{"formula": "polar orthorhombic ZrO2 (space group 29) with cation-site Sc at 6.25% and compensating O vacancies on 1.56% of the O sublattice", "case": "ε_biax = +2%, (111) film, one Zr30Sc2O63 SQS, monodomain, axes: 1 long, 3 along P (P = 0 in fluorite)", "xc": "DFT (LDA)", "remark": "not checked against measurements", "stiffness matrix element C11 [GPa]": 334, "stiffness matrix element C22 [GPa]": 376, "stiffness matrix element C33 [GPa]": 378, "stiffness matrix element C23 [GPa]": 124, "stiffness matrix element C13 [GPa]": 104, "stiffness matrix element C12 [GPa]": 131}
{"formula": "rock-salt lanthanum monoantimonide", "case": "crystal structure from r2SCAN", "xc": "r²SCAN + Boltzmann transport with a constant mean free path", "remark": "not checked against measurements; without dispersion, so weakly bound layers or chains may lie too far apart; its Fermi surface is small, so slight doping could change this greatly", "transverse ordinary magnetoresistance Δρ/ρ0 (three-axis mean, B × mean free path = 100 T·nm) [%]": 8.2, "transverse ordinary magnetoresistance Δρ/ρ0 (three-axis mean, B × mean free path = 1000 T·nm) [%]": 270, "orbital contribution to the longitudinal magnetoresistance at Bλ = 100 T nm, averaged over x, y and z [%]": 0.81, "orbital contribution to the longitudinal magnetoresistance at Bλ = 1000 T nm, averaged over x, y and z [%]": 3.4}
{"formula": "α-quartz SiO2(0001) with a surface F density of 9.7 nm⁻²", "case": "etch step (*O)SiF3 + COF2(g) → *OCOF + SiF4(g) (COF2 breaking the last Si-O back bond; once the site has reacted with 1 HF), lateral cell size: 1.44 nm²", "xc": "HSE06-D3(BJ)//r²SCAN+rVV10", "remark": "not checked against measurements", "initial-state adsorption energy Ead (negative for binding) [eV]": -0.22, "E_rxn (non-interacting products minus non-interacting reactants) [eV]": -0.19, "energy of the adsorbed products relative to the separated reactants [eV]": -0.42, "desorption energy of the gas-phase product [eV]": 0.23}
{"formula": "(Y, Al) co-substituted perovskite CaTiO3 (2 Y on Ca sites and 2 Al on Ti sites per 8 formula units)", "case": "single SQS cell clamped at its stress-free shape and volume, P1 space group, pseudocubic setting with a ≤ b ≤ c, one domain, T = 0 K", "xc": "DFT-PBEsol", "remark": "the same calculation in r2SCAN+rVV10 missed its lab check; the perovskite cell's tilts and polarity may come from its cation order; the cell is polar, so this may be a frozen ferroelectric's response; r2SCAN+rVV10 overestimates undoped CaTiO3's permittivity", "average static permittivity ⟨εs⟩": 71.2, "static dielectric constant ε0 in the a direction": 79.8, "b-axis static k value": 68.8, "static permittivity εc": 65.1}
{"formula": "bare NiAl (110) substrate", "case": "C atom (bonded to 3 H and C; one of 2 alike) of intact adsorbed SiH3(NEt2), surface coverage 1.08 nm⁻²", "xc": "PBEsol ΔSCF on r²SCAN+rVV10 geometries", "remark": "its lab check passed, but had no case like this; the hole is probably overscreened in this small cell", "binding energy of the C 1s photoemission line (zero at the Fermi level, calibrated using one measured line) [eV]": 285.02}
{"formula": "amorphous InGaZnO_x (In/Ga/Zn molar ratio 10/1/1)", "case": "In atom (bonded to 6 O at 2.17 to 2.45 Å), defect-free quenched configuration #4", "xc": "DFT-r2SCAN", "remark": "such values missed their lab check, which had only other elements; a learned potential made the glass", "¹¹⁵In quadrupole coupling C_Q (eQV_zz/h) [MHz]": -141, "quadrupole asymmetry parameter η": 0.74}
{"formula": "germanium", "sg": "#227", "case": "under [210] uniaxial tensile stress", "xc": "HSE06 on r²SCAN geometries", "remark": "the same calculation in r2SCAN missed its lab check; a rough estimate, from a coarse k-mesh", "theoretical tensile strength (estimated at the strain of the r2SCAN stress peak) [GPa]": 14.3}
{"formula": "wurtzite aluminium nitride", "sg": "#186", "case": "N-site O paired with Al-site Hf, global-minimum configuration found for each charge state", "xc": "DFT-HSE06", "remark": "not checked against measurements", "lowest principal elastic dipole moment at charge +1 and EF = Ev (positive sign: defect expands the lattice) [eV]": 7.8, "middle of the three eigenvalues of the elastic dipole P, charge state q = +1, Fermi level pinned at the VBM, P > 0 for expansion [eV]": 9.7, "maximum eigenvalue of the elastic dipole tensor Pij for q = +1 and EF = E_VBM (positive = expansive) [eV]": 15.4}
{"formula": "single Cr atom on freestanding 1H-MoSe2 monolayer with an Se divacancy formed by removing the top and bottom Se atoms of one column", "case": "at the energy maximum along the penetration reaction coordinate", "xc": "r²SCAN+rVV10", "structural deformation energy of the sheet [eV]": 4.24}
{"formula": "bare W(110)", "case": "reaction WCl5 → WCl5* (between the inhibitors) at a full inhibitor layer of bis(dimethylamino)dimethylsilane (bound by SiMe2(NMe2)2 → SiC4H12N* + C2H6N*; 1.3 per nm²), 1.48 nm² cell", "xc": "rev-vdW-DF2//r²SCAN+rVV10", "remark": "not checked against measurements; the top may be a constrained point on the way into the layer", "ETS − E(separated reactants) [eV]": -0.85}
{"formula": "Be-substituted wurtzite Zn0.67Mg0.33O (8.33% cation-site substitution)", "case": "cell and ions relaxed to zero stress, one Zn28Mg16Be4O48 SQS cell, single ferroelectric domain", "xc": "DFT (LDA)", "remark": "not checked against measurements", "stress-form piezoelectric constant (e33) [C/m2]": 1.47, "stress-form piezoelectric constant (e31) [C/m2]": -0.66, "stress-form piezoelectric constant (e15) [C/m2]": -0.47, "e31,f [C/m2]": -1.46}
{"formula": "clean (100) surface of TiN", "case": "tetrakis(dimethylamido)hafnium adsorbed on a full inhibitor layer of ethanol (bound by EtOH → C2H5O* + ½ H2; 6.7 per nm²), 1.78 nm² periodic slab model", "xc": "rev-vdW-DF2//r²SCAN+rVV10", "remark": "not checked against measurements", "adsorption energy of the intact molecule, negative when bound [eV]": -0.49}
{"formula": "surface-hydroxylated m-ZrO2(-111) (4.5 OH_br/nm²)", "case": "surface Zr atom (bonded to 6 O, and to I of the adsorbate; 1.8 Å below the adsorbate-free surface's top heavy atom; one of 2 alike) beside reacted SiH2I2 (split into SiH2 (on O and Zr), I (on Zr) and I (with no bond to the surface)), surface coverage 0.75 nm⁻²", "xc": "r²SCAN on r²SCAN+rVV10 geometries", "remark": "other products may be lower", "net Bader charge of the zirconium atom in the ground state [e]": 2.60, "final-state Bader charge of Zr, including the core-hole charge [e]": 2.60}
{"formula": "the gas-phase dissociative ionization e⁻ + Mo(NtBu)F → MoF + NtBu⁺ (rearranged) + 2 e⁻", "xc": "PBE0-D3(BJ)//ωB97X-D3(BJ)", "remark": "not checked against measurements", "thermochemical threshold Eth(0 K) [eV]": 10.60}
{"formula": "amorphous InGaZnO_x (In/Ga/Zn molar ratio 2/1/2)", "case": "In atom (bonded to 5 O at 2.09 to 2.24 Å), defect-free quenched configuration #3", "xc": "LAK on r²SCAN geometries", "remark": "such values missed their lab check, which had only other elements; a learned potential made the glass", "¹¹⁵In quadrupole coupling C_Q (eQV_zz/h) [MHz]": -164}
{"formula": "reaction 33/2 Mo(s) + MoCp(CO)2(NO)(g) → 7 Mo2C(s) + Mo2N(s) + 3/2 MoO2(s) + 5/2 H2(g)", "xc": "r²SCAN+rVV10//rev-vdW-DF2", "remark": "this method missed its lab check, putting depositions too far uphill", "reaction energy (electronic) [eV]": -10.81, "Gibbs free energy of reaction at 200 °C and 1 bar partial pressure of each gas [eV]": -11.68, "Gibbs free energy of reaction at 300 °C and 1 bar partial pressure of each gas [eV]": -11.70, "Gibbs free energy of reaction at 400 °C and 1 bar partial pressure of each gas [eV]": -11.74}
{"formula": "gas-phase reaction cyclo[CH2CHCHCH2CHCHCHCH] → cyclo[CHCHCHCHCHCHCHCH] + H2", "xc": "RPBE//PBE0-D3(BJ)", "remark": "not checked against measurements", "ΔrH(298 K) [kJ mol⁻¹]": 69.3}
{"formula": "cod adsorbed on Si-terminated PtSi(011) (axes b < a < c)", "case": "cod: 1,5-cyclooctadiene", "xc": "optB88-vdW//rev-vdW-DF2", "remark": "the same calculation in rev-vdW-DF2 missed its lab check", "adsorption energy ΔE_ads (exothermic negative) [eV]": -1.98, "E_f (vs. CH4(g), H2(g)) [eV]": 6.15}
{"formula": "Al-terminated CsCl-type NiAl(100) under a thin melt-quenched TaN layer", "case": "layer loading 44 atoms per square nanometre, mean of 2 model structures, 131 Å² cell in plane", "xc": "LAK + Boltzmann transport", "remark": "the same calculation in r2SCAN missed its lab check on pure metals; a learned potential made the layer", "diffuse scattering fraction 1 - p (0 for specular scattering)": 0.756, "(ρ − ρ_bulk)·d per surface of a thick film [μΩ cm nm]": 8.53}
{"formula": "InGaZnO4 (R3m) with Hf on 11.1% of the Ga sites (1.4×10²¹ cm⁻³)", "case": "crystal with Ga and Zn in separate layers, periodic array of neutral dopants, at the undoped r2SCAN lattice, no spin-orbit coupling", "xc": "LAK on r²SCAN geometries", "remark": "not checked against measurements", "number of free electrons per dopant atom": 1}
{"formula": "O-covered Ir(111) (0.25 ML, fcc sites, 2×2)", "case": "surface Ir atom (bonded to O and 9 Ir, and to Zn of the adsorbate; 1.2 Å below the adsorbate-free surface's top heavy atom; one of 3 alike) beside reacted ZnEt2 (split into C2H5Zn (on Ir) and C2H5 (on Ir)), surface coverage 0.98 nm⁻²", "xc": "PBEsol ΔSCF on r²SCAN+rVV10 geometries", "remark": "its lab check passed, but had no case like this; other products may be lower", "binding energy of the Ir 4f7/2 photoemission line (zero at the Fermi level, calibrated using one measured line) [eV]": 60.66, "Ir 4f7/2 CLS relative to the substrate component [eV]": -0.15}
{"formula": "bare Mo(110)", "case": "reaction MoO2Br2 → MoO2Br* + Br* at a full inhibitor layer of bis(dimethylamino)dimethylsilane (bound by SiMe2(NMe2)2 → SiC6H17N2* + ½ H2; 2.0 per nm²), less one molecule per cell,, 1.54 nm² cell, gas at 10 Pa", "xc": "transition-state theory on r²SCAN+rVV10", "remark": "not checked against measurements; an unconfirmed saddle; other bonds change too; the product can fall back, so it assumes a further step that takes 1 s; with estimated vibrations", "log10 of the net rate per site in s⁻¹ at 250 °C, for this reaction in the absence of competing ones": 3.1, "log10 of the net rate per site in s⁻¹ at 400 °C, for this reaction in the absence of competing ones": 2.5, "log10 of the net rate per site in s⁻¹ at 550 °C, for this reaction in the absence of competing ones": 2.0}
{"formula": "CH3CCH adsorbed on Si-terminated NbSi2(10-12)", "xc": "r²SCAN+rVV10//rev-vdW-DF2", "remark": "the same calculation in rev-vdW-DF2 missed its lab check", "adsorption energy ΔE_ads (exothermic negative) [eV]": -2.81, "E_f (vs. CH4(g), H2(g)) [eV]": 2.49}
{"formula": "gas-phase reaction Ge(NMe2) → Ge + NMe2", "xc": "ωB97M(2)//PBE0-D3(BJ)", "remark": "not checked against measurements", "bond dissociation enthalpy at 298 K [kJ mol⁻¹]": 313.2}